According to r2SCANh, BaZnC$_{2}$O$_{6}$ (No. 167) has a mean atomic volume of 12.3 A^3/atom.
According to DFT-r2SCAN, AuCd4 (P-3m1) has a formation energy of -0.03 eV atom⁻¹.
At the DFT-PBE level, potassium ferrate(V) (No. 121) shows a largest site-resolved magnetic moment of 1.94 μB, a magnetisation μ$_{0M}$ of 0.00 T and an energy of the lowest non-ferromagnetic order relative to the ferromagnetic state of -4 meV per magnetic atom.
According to r2SCAN+rVV10, Au$_{2}$MgO$_{4}$ (No. 88) has a mean atomic volume of 11.6 A^3/atom.
At the r2SCAN+D4 level, BiAgF$_{5}$ (No. 15) shows a formation energy of -2.01 eV atom⁻¹.
According to r2SCAN+U, MnBeO$_{3}$ (No. 70) has a magnetic moment per atom of 0.00 μ_B/atom.
Experimentally, LiCa4B3N6 (Im-3m) has a density of 2.626 g/cm³ (cubic, X-ray density). According to r2SCAN+rVV10, LiCa4B3N6 (Im-3m) has a crystallographic density D$_{x}$ of 2.68 g/cm^3, a decomposition energy (negative if stable) of -47 meV/atom and a cohesive energy of the solid of 5.54 eV atom⁻¹.
At the PBE with spin-orbit coupling, by independent particles and with the shift to HSE06's gap level, AuLiCl$_{2}$ (No. 166) (gap: HSE06, wavelength: 589, thickness: 500) shows an independent-particle electronic dielectric constant ε$_{∞}$ with SOC of 4.17.
At the DFT-r2SCAN level, CsTaB$_{2}$O$_{6}$ (No. 141) shows a theoretical smallest direct gap of 4.13 eV.
As measured, VH2 (Fm-3m) has a density of 4.51 g/cm³ and a cohesive energy of 3.42 eV per atom. According to DFT-PBE, γ-VH2 (Fm-3m) has a crystallographic density D$_{x}$ of 4.72 g/cm^3, a cohesive energy of the solid of 3.52 eV atom⁻¹ and a DOS at E$_{F}$ of 0.46 per eV per atom.
At the DFT-r2SCAN level, Cu$_{3}$Ir$_{5}$ (No. 187) shows a bulk modulus K of 273 GPa.
At the r2SCAN+U level, Ni$_{2}$LiF$_{6}$ (No. 146) (remark: the magnetic order is undecided) shows a magnetic moment per atom of 0.33 μ_B/atom.
According to DFT-r2SCAN, Cs2NaMoF6 (Fm-3m) has a theoretical smallest direct gap of 3.13 eV.
According to DFT-r2SCAN, GaCsO$_{2}$ (No. 227) has a crystallographic density D$_{x}$ of 5.24 g/cm^3, a decomposition energy (negative if stable) of 27 meV/atom and a cohesive energy of the solid of 4.26 eV atom⁻¹.
At the r2SCAN+U level, Rb2Mn2O3(TeO3)2 (R3m) shows a magnetic moment per atom of 0.00 μ_B/atom.
At the r2SCAN+rVV10 level, PtCu$_{2}$Cl$_{6}$ (No. 148) shows a crystallographic density D$_{x}$ of 4.72 g/cm^3 and a cohesive energy of the solid of 3.19 eV atom⁻¹.
Experimentally, TeO2 (amorphous) has an optical gap of 3.37 eV. According to r2SCAN+D4, tellurium(IV) oxide (No. 225) has a theoretical energy gap of 1.00 eV.
At the a hydrogen-like model (on r2SCAN+rVV10's band mass) level, a K-site vacancy in CdKAs (No. 129) (remark: a hydrogen-like estimate) shows an acceptor energy level E$_{A}$ measured from the top of the valence band of 0.05 eV and an ionization energy of the deepest defect level, measured from the nearer band edge of 0.05 eV.
At the DFT-r2SCAN level, Fe3AuN (Pm-3m) shows a magnetic moment per atom of 1.63 μ_B/atom.
According to optB86b-vdW, POI$_{3}$ (No. 160) has a formation energy of -0.44 eV atom⁻¹.
At the DFT-r2SCAN level, CeNa$_{2}$F$_{6}$ (No. 150) shows a crystallographic density D$_{x}$ of 4.43 g/cm^3, a decomposition energy (negative if stable) of -38 meV/atom and a cohesive energy of the solid of 4.86 eV atom⁻¹.
At the r2SCAN+rVV10 level, Sn$_{2}$TlKS$_{6}$ (No. 1) shows a magnetic moment per atom of 0.00 μ_B/atom.
According to DFT-r2SCAN, OsSrO$_{2}$N (No. 46) has a mean atomic volume of 12.2 A^3/atom.
According to DFT-HSE06, BeB$_{2}$O$_{4}$ (No. 144) has a formation energy of -2.61 eV atom⁻¹.